Computed values

We ran r2SCAN meta-GGA on a Si dangling bond (backed by three Si) with N in place of the Si near the interface of Si2N2O on Si(001) (1.0 Å into the Si from interface 2) (remark: one site in one model; not checked against measurements) and found that its passivation reaction energy (negative if exothermic) exchanging atoms with N2 molecules and Si (Fermi level at mid-gap of Si) is 0.12 eV.